{"compound": "tetragonal Cs2HgSnTe4", "space_group": "P4/nbm", "method": "r²SCAN+rVV10", "computed band-gap energy [eV]": 0.81}
{"compound": "monoclinic Zn2Si2As3P(0 0 1) surface", "space_group": "C2", "method": "r²SCAN", "E_surf [J/m²]": 0.88}
{"compound": "monoclinic PbVO3", "space_group": "P2_1/m", "system": "double counting: following, bands: r2scan, kelvin: 600, wavelength: 633", "method": "r²SCAN+DMFT at 600 K with no U on the anions, paramagnetic, at long wavelengths", "long-wavelength index of refraction from dynamical mean-field theory": 2.54}
{"compound": "cubic Cu3Ge5P6", "space_group": "I-43m", "method": "HSE06", "computed minimum direct energy gap [eV]": 1.13}
{"compound": "tetragonal Cu2In2TiS4", "space_group": "P4_2/mcm", "method": "r²SCAN+rVV10", "density [g/cm3]": 4.60, "energy relative to the most stable decomposition products [meV atom⁻¹]": 127, "cohesive energy per atom [eV/atom]": 4.14}
{"compound": "TbBiO3", "space_group": "R-3", "system": "carriers: electrons", "method": "PBEsol, with HSE06's band energies", "share of electron resistivity from LA and TA phonon scattering (nearest 5%) [%]": 5, "DOS effective mass m*_d of electrons with HSE06 band energies [m_e]": 0.79}
{"compound": "BiIn3Te2", "space_group": "P-3m1", "system": "(10-12) surface", "method": "r²SCAN+rVV10", "remark": "perhaps lowered by a distortion", "E_surf [J/m²]": 0.58}
{"compound": "Fe2RuBe2Si3", "space_group": "P4/mmm", "method": "r²SCAN with spin-orbit coupling", "E_inv (r2SCAN, negative for inverted bands) [eV]": 0.01}